DFT results

Formula & System & Theory & Remark & O-H bond length (charge state +3) [Å] & Harmonic O-H stretch wavenumber (charge state +3) [cm-1] & Anharmonic O-H stretch wavenumber (charge state +3) [cm-1] & Harmonic O-D stretch wavenumber (charge state +3) [cm-1] & Anharmonic O-D stretch wavenumber (charge state +3) [cm-1] \\
\hline
missing O atom with H added, near the boundary of amorphous SiO$_2$ on amorphous InGaZnO$_4$ & z = 0.7 Å into amorphous InGaZnO$_4$, with z = 0 at interface 2 & DFT-r2SCAN & one site in one model; the passivant doesn't stay bonded at the defect; its depth differs with its charge; this method missed its lab check & 0.977 & 3492 & 3246 & 2542 & 2412 \\